DFT results

1. Al3GaZn2O8 [Cm], +0.8% isotropic strain within the (100) plane: LDA calculated smallest direct gap 2.452 eV
2. GaN: TPSS calculated smallest direct gap 1.748 eV; vs lab value: band gap = 3.44 eV (wurtzite, 300 K)
3. AgWK2Br6 [Fm-3m]: PBEsol volume 29.5 A^3/atom
4. FeSrCO2 [P4/mmm]: PBE volume 12.0 A^3/atom
5. FeCoPd [P3m1], -1% uniaxial strain along [0001]: PBEsol lattice parameter a 2.643 Å, lattice parameter c 6.112 Å, theoretical density 9.935 g/cm^3, average distance from each atom to its closest neighbor 2.467 Å, minimum distance from Fe to its nearest neighbors 2.394 Å, longest Fe–neighbour distance in the first coordination sphere 2.643 Å
6. CrVNd2O6 [P4/mmm]: SevenNet-l3i5 (machine-learned potential) volume 12.0 A^3/atom
7. AlIn2Bi2As [P-6m2], at 1 GPa: LDA near-Fermi-level density of states (DOS, window half-width ≈ 0.2 eV) 0.492 states/eV per atom
8. InScLa2O6 [Fm-3m]: MACE-MPA-0 (machine-learned potential) min. optical phonon freq. at Γ (imag. as negative) -283.2 cm⁻¹